compound	symmetry	system	method	remark	result
diffusion of the Sc vacancy in bulk Al3Sc	-	-	RPBE+D4	the same calculation in r2SCAN missed its lab check	migration barrier 3.58 eV
tetragonal Al4Ca	#139	vacancy on the Ca sublattice (VCa)	GGA-PBEsol	the same calculation in r2SCAN missed its lab check on diffusion in compounds; a lower path may exist	migration barrier (in the basal plane) 2.79 eV; activation energy of diffusion, formation plus migration (in the basal plane, stoichiometric crystal at 300 °C) 3.41 eV
β-silicon nitride	-	H interstitial migration, path: the lowest for long-range travel along one line, charge +1	r²SCAN	not checked against measurements	migration barrier 1.23 eV; migration volume (positive if pressure raises the barrier) -0.9 Å³; slope of the migration barrier with tensile biaxial strain in the (001) plane 11 meV/%; slope of the migration barrier with tensile strain under uniaxial stress along [100] (minimum over orientations) -31 meV/%; slope of the migration barrier with tensile strain under uniaxial stress along [100] (maximum over orientations) 36 meV/%
anatase titanium dioxide	-	Li interstitial migration, path: the lowest for long-range travel, charge +1	HSE	not checked against measurements	migration barrier 0.58 eV; migration volume (positive if pressure raises the barrier) 0.6 Å³; slope of the migration barrier with tensile biaxial strain in the (001) plane 17 meV/%; slope of the migration barrier with tensile strain under uniaxial stress along [100] (minimum over orientations) -42 meV/%; slope of the migration barrier with tensile strain under uniaxial stress along [100] (maximum over orientations) 56 meV/%
the Al vacancy on Al-terminated P21/m AuAl(001)	-	ideal cut, lowest-energy termination, cell with β = 92°	r²SCAN	this method missed its lab check on pure metals' adatoms; its lowest form is 2 × Al vacancy plus Al on Au's site plus Au on Al's site plus Al adatom; a lower form of the defect may exist; may depend on the cell's size; this ideal face wouldn't be stable in equilibrium	migration barrier (along [010]) 0.86 eV; migration barrier counted from the lowest metastable state on its path (along [010]) 0.25 eV
tetragonal dititanium nitride	#136	Ti vacancy hopping, self-diffusion	HSE06 on r²SCAN geometries	not checked against measurements; a hybrid on so coarse a k-mesh is unreliable in a metal; activation energies built on it missed their lab check	migration barrier (in all three dimensions) 2.47 eV
4H-SiC	P63mc	Sn migration by the vacancy mechanism, path: the lowest for long-range travel within one plane, on Si's site, paired with a vacancy of Si, charge -2	r²SCAN	not checked against measurements	migration barrier 2.99 eV
Cu adatom on Al/Cu-terminated D513 Cu2Al3(11-20)	-	ideal cut	GGA-PBEsol	the same calculation in r2SCAN missed its lab check on pure metals' adatoms; this ideal face wouldn't be stable in equilibrium; the path runs obliquely to this direction	migration barrier (along [001]) 1.65 eV; migration barrier (across [001]) 1.65 eV
cubic tantalum carbide	#225	Al diffusing by the vacancy mechanism, on Ta's site, paired with a vacancy of Ta	r²SCAN	not checked against measurements; activation energies built on it missed their lab check	migration barrier (in all three dimensions) 4.98 eV; top of the highest hop in which the guest moves (above the lowest guest-vacancy pair) 2.10 eV
zincblende gallium arsenide	#216	B interstitial migration, path: the lowest for long-range travel, charge -1	HSE	-	migration barrier 0.99 eV
rocksalt titanium nitride	#225	H interstitial migration, path: the lowest for long-range travel	r²SCAN	not checked against measurements	migration barrier 0.44 eV
trigonal tantalum hemicarbide	#164	W diffusing by the vacancy mechanism, on Ta's site, paired with a vacancy of Ta	RPBE on r²SCAN geometries	not checked against measurements; activation energies built on it missed their lab check	migration barrier (within the (001) plane) 3.75 eV; upper bound on the migration barrier (in all three dimensions) 4.11 eV; top of the highest hop in which the guest moves (above the lowest guest-vacancy pair) 3.75 eV
HfZrO4	Pc	Cu migration by the interstitial mechanism, an ordered alloy, path: the lowest for long-range travel along one line, charge +2	r²SCAN	not checked against measurements	migration barrier 1.92 eV
diffusion of the interstitial C along the Σ3 (112)[1-10] symmetric tilt grain boundary in CsCl-type RuAl	-	-	RPBE	not checked against measurements	migration barrier (along [1-10]) 2.02 eV; migration barrier (along [11-1]) 2.56 eV; migration barrier in the easiest direction minus the bulk's 0.47 eV; migration barrier in the easiest direction minus the bulk's, plus the segregation energy -0.85 eV
diffusion of the interstitial C along the Σ5 (310)[001] symmetric tilt grain boundary in CsCl-type RhAl	-	-	GGA-PBEsol	not checked against measurements	migration barrier (along [001]) 0.58 eV; migration barrier (along [1-30]) 2.03 eV; migration barrier in the easiest direction minus the bulk's 0.05 eV; migration barrier in the easiest direction minus the bulk's, plus the segregation energy -2.80 eV
zincblende gallium phosphide	-	As interstitial migration, path: the lowest for long-range travel, charge -1	HSE	not checked against measurements	migration barrier 1.08 eV